formula & symmetry & theory & remark & mixing enthalpy with respect to P42/mnm Ti6C2N and P42/mnm Ti6O2N [meV per atom] \\
\hline
Ti12C3ON2 & Cmm2, #35 & PBEsol & doubtful: the cell and its end members may not have kept one structure & -14.69 \\